[HSE12] Hf₃In₄ (space group P4/mbm): calculated energy gap = 0.00 eV